| crystal | symmetry | system | method | remark | Ed (any lasting lattice damage) [eV] | threshold displacement energy for Frenkel pair formation (not necessarily involving the struck atom) [eV] |
|---|---|---|---|---|---|---|
| gallium monophosphide | No. 216 | primary knock-on phosphorus atom, bonded to 4 Ga, 144-atom cell at 0 K, kicked about 3° off [100], 52° from pointing at a bonded neighbour, on a line that passes 1.8 Å from the Ga atom 4.2 Å ahead | r2SCAN molecular dynamics | not checked against measurements | 12.5 | 12.5 |